DFT results

C₁₆H₁₂Cl₂O₂ in P1̄, #2
functional: r2SCAN+rVV10
E_form: -0.06 eV atom⁻¹

Ag₄Ga in I4/m, #87
functional: r2SCAN
E_form: 0.01 eV atom⁻¹

PdAu₂Zn₃ in P4/mmm, #123
functional: r2SCAN
E_form: -0.34 eV atom⁻¹

Sc₂Ni in Fd3̄m, #227
functional: r2SCAN
E_form: -0.32 eV atom⁻¹

CaPd4In6 in I-42m
functional: r2SCAN
E_form: -0.57 eV atom⁻¹

La₆Bi₂SbSe₃ in C2/m, #12
functional: r2SCAN+rVV10
E_form: -1.81 eV atom⁻¹

LaPd₂SnAs in P4/nmm, #129
functional: r2SCAN
E_form: -0.93 eV atom⁻¹

Au₄Ge₂Bi₃ in P1̄, #2
functional: r2SCAN
E_form: 0.07 eV atom⁻¹

FeZr₄S₈ in C2/m, #12
functional: r2SCAN
E_form: -1.63 eV atom⁻¹

LaCuP₂ in Fmm2, #42
functional: r2SCAN
E_form: -1.02 eV atom⁻¹

RbCuH2F8 in C2/m
functional: r2SCAN
E_form: -1.62 eV atom⁻¹

LuCo₂Ge₂ in I4/mmm, #139
functional: r2SCAN
E_form: -0.50 eV atom⁻¹

Ga₂SbS₄ in P4/nnc, #126
functional: r2SCAN
E_form: -0.66 eV atom⁻¹

Nd4RhBr5 in C2/m
functional: r2SCAN+rVV10
E_form: -1.66 eV atom⁻¹

half-Heusler LuAuPb
functional: r2SCAN
E_form: -0.72 eV atom⁻¹

ScRhPtSn in F4̄3m, #216
functional: r2SCAN
E_form: -0.90 eV atom⁻¹

C₁₂H₁₀ClNO₂Ru in P1̄, #2
functional: r2SCAN+rVV10
E_form: -0.19 eV atom⁻¹

Sr2PdCu3As4 in P-4m2
functional: r2SCAN
E_form: -0.65 eV atom⁻¹

SrHgOSe in P6₃mc, #186
functional: r2SCAN
E_form: -1.56 eV atom⁻¹

C₅H₇N₃O₂ in P2₁/c, #14
functional: r2SCAN+rVV10
E_form: -0.22 eV atom⁻¹

NaLi₂AsF₆ in R3, #146
functional: r2SCAN
E_form: -2.71 eV atom⁻¹

YScPd₄Zn₂ in R3̄m, #166
functional: r2SCAN
E_form: -0.76 eV atom⁻¹

MnFeCo₂ in Imm2, #44
functional: r2SCAN
E_form: -0.14 eV atom⁻¹

Y₈CuAg₂ in Cm, #8
functional: r2SCAN
E_form: -0.06 eV atom⁻¹